Calculated properties

formula	symmetry	method	remark	result
trigonal GaB$_{2}$P$_{3}$	P3m1, #156	DFT-PBEsol	-	B$_{0}$ 124 GPa
monoclinic ordered GeS$_{0.5}$Se$_{1.5}$	Cm, #8	SevenNet-l3i5+D3(BJ) (machine-learned potential)	doubtful: it relaxed to a cell whose proportions differ from the given one's by over 8%	min. optical phonon freq. at Γ (imag. as negative) 60.26 cm-1